First-principles data

PBE0-D3(BJ)/SMD//B3LYP-D4 gives the aqueous cleavage of the Si-O bond of Si(OH)3-OSi(OH)3 (a cluster model of SiO2) by water (helped by acetic acid) (3 additional explicit water molecules, 1 M etchant, associative mechanism) (remark: this method missed its lab check; in ωB97M-V/SMD it lies below a neighboring minimum, so is no barrier from that side) a Gibbs energy ΔG of the Si–O bond-breaking transition state TS3 at 25 °C referenced to infinitely separated reactants of 71.7 kJ/mol.

LAK on r²SCAN geometries predicts that the 4H polytype of SiC (P6₃mc) with phosphorus substituted for 2.08% of its silicon atoms (1.0×10²¹ dopants per cm³) (periodically repeated neutral dopants, k site coordinated by 4 C, r2SCAN lattice constants of the pristine host, site symmetry 3m, no SOC) (remark: the same calculation in HSE06 missed its lab check; another form is close in energy, and other methods may prefer it) has an optical mass for the same number of electrons added to the frozen bands of the undoped host of 0.443 m_e and an unscreened ħω_p (undoped host, rigid bands, same electron concentration) of 1.77 eV.

r²SCAN predicts that a Ga atom (with a share of the trapped electrons; neighbours O at 1.90, 1.98, 2.03 and 2.18 Å; nearest metal Ga at 2.53 Å; 1.55 Å from the defect) at an O vacancy holding one H (charge -1; as H on metal; the missing O was bonded to 3 Ga; nearest metals Ga at 1.4 Å, Ga at 1.6 Å, Ga at 2.2 Å, Ga at 3.4 Å and Zn at 3.4 Å) in amorphous Ga-Zn oxide (Ga:Zn = 2:1) (remark: not checked against measurements; a learned potential made the glass; metals trap two of the electrons, and in HSE06 such forms are almost never as stable as charge +1; without the cell's charged background, about 0.2 eV higher per unit of positive charge; with the core hole its sign may differ) has an initial-state contribution to the Ga 1s binding energy shift from the average over Ga atoms in the defect-free film of 0.01 eV and an initial-state ΔBE(Ga 1s) vs. the same atom without the defect of 0.04 eV.

HSE06 predicts that the Co interstitial in wurtzite GaN (space group No. 186) (charge +2, spin 3/2, about C3v symmetry, nucleus: Ga with 4 N at 1.84 to 2.09 Å and 1 Co at 2.33 Å, 2.33 Å from the atom with the most spin, mean of 3 alike) (remark: the isotropic part lacks core polarization) has an A_iso(⁶⁹Ga) of -15.3 MHz and a ⁶⁹Ga anisotropic hyperfine parameter b (A∥ = a + 2b) of 0.54 MHz.

CCSD(T)//ωB97X-D3(BJ) gives I atom elimination from ScI2 upon gas-phase electron capture to leave the ScI⁻ anion (remark: not checked against measurements) an E_th (thermochemical, 0 K) of 2.16 eV.

r²SCAN gives oxygen vacancy in TiN(001)/a-Al2O3/TiN(001) stack with oxygen content raised by 5.2 atoms per nm² (N = 8.6×10¹³ cm⁻², a-Al2O3 site coordinated to 3 Al, 7.6 Å from the electrode's outermost plane at interface 1) (remark: one site in one model; includes another atom's leaving its site) an equilibrium defect charge state at the electrode's Fermi level of 2 e, a Bader electrons gained by the electrode from the defect of 0.79 and a shortest distance across the vacancy, Al-Al of 5.32 Å.

HSE06-D3(BJ)//r²SCAN+rVV10 predicts that the reaction Ru(PhEt)(Et-chd) → Ru(PhEt)* + Et-chd (Ru(PhEt)(Et-chd) = (1-ethyl-1,4-cyclohexadiene)(ethylbenzene)ruthenium) at a full inhibitor layer of acetic acid (bound by AcOH + OH* → C2H3O2* + H2O; 3.4 per nm²), less one molecule per cell, on amorphous SiO2 with 4.1 OH per nm² (1.45 nm² cell) (remark: not checked against measurements; crowded by its periodic images; from a constrained structure, not a true saddle; one patch of a glass that a learned potential made; the constraint may raise the top; the slab has a lower form; the true top may be higher) has an activation barrier relative to the adsorbed state of 2.76 eV.

scalar-relativistic PBE0 predicts that the Cu + Tc system (two neutral atoms in free space) (lowest-energy electronic solution found, vs. two non-interacting atoms) (remark: not checked against measurements) has an interaction energy at a separation of 2.2 Å of -1.415 eV.

r²SCAN+rVV10 gives O-covered RuAl(110) at a coverage of 8.0 O atoms/nm², starting from the clean surface (1.00 nm^2 surface supercell) (remark: a rebuilt layer, which a real surface needn't reach; r2SCAN+rVV10's magnetism here may be an artefact) a Bader charge before modification (mean), lifted surface Al bonded to 3 added O of 1.72 e, a mean Bader charge of lifted surface Al bonded to 3 O from the added atoms, after modification of 2.46 e, an initial mean length of the Al–Ru back bonds that survive modification, for surface Al that ends up lifted and bonded to 3 added O of 2.578 Å and an Al–Ru bond length following modification, averaged over the intact back bonds of raised surface Al bonded to 3 added O of 2.759 Å.

r²SCAN+rVV10 predicts that an M-phase (P21/c) ZrO2 (-101) film with 8 layers of metal ions and vacuum on both sides (after adsorption of 2 H2O per 35 Å² on each of the two surfaces) (remark: not checked against measurements) has a mean effective coordination number CN_eff for cation plane 1 from the top surface and its counterpart from the bottom surface of 6.2, a mean effective coordination number CN_eff for cation plane 2 from the top surface and its counterpart from the bottom surface of 6.8, a mean effective coordination number CN_eff for cation plane 3 from the top surface and its counterpart from the bottom surface of 6.7 and a mean effective coordination number CN_eff for cation plane 4 from the top surface and its counterpart from the bottom surface of 6.7.

HISS gives Rh at the Al position in alpha-Al2O3 (overall spin moment 1 μB when the defect charge is +1, 0 μB when it is 0) (remark: such values missed their lab check) a vertical transition energy for radiative electron capture, initial charge state +1 of 6.47 eV, an optical ionization energy (vertical) for electron detrapping from charge 0 of 8.49 eV, a vertical emission energy for radiative capture of a hole by the defect in charge state 0 of 0.96 eV and a vertical valence-band-to-defect transition energy, initial charge +1 of 2.98 eV.

LAK predicts that Rb5Cd2Tl11 (space group No. 38) (at the r2SCAN equilibrium geometry, lattice constants ordered a < c < b) has an average Fermi velocity of 6.35 ×10⁵ m/s.

ωB97M(2)//PBE0-D3(BJ) gives the gas-phase reaction BCl2Br → BClBr + Cl (remark: not checked against measurements) a bond dissociation energy at 298 K (as an enthalpy) of 495.3 kJ/mol.

scalar-relativistic ωB97M-V gives an isolated pair of neutral Cl and Tl atoms (lowest electronic state found, relative to the separate atoms) (remark: not checked against measurements; lacks spin-orbit coupling, which matters here) an interaction energy at a separation of 1 Å of 157.2 eV, an interaction energy at a separation of 1.1 Å of 102.6 eV, an interaction energy at a separation of 1.2 Å of 67.65 eV, an interaction energy at a separation of 1.3 Å of 44.47 eV, an interaction energy at a separation of 1.4 Å of 28.72 eV and an interaction energy at a separation of 1.5 Å of 17.88 eV.

optB88-vdW//rev-vdW-DF2 predicts that CH3CCH on Si-terminated NbSi2(10-12) (remark: the same calculation in rev-vdW-DF2 missed its lab check) has an E_ads (negative if bound) of -2.50 eV and a formation energy w.r.t. CH4(g) + H2(g) of 2.27 eV.

r²SCAN gives CsCl-type OsAl a unit-cell edge length a of 2.9976 Å. In the lab, it shows a = 3.005 Å (CsCl type).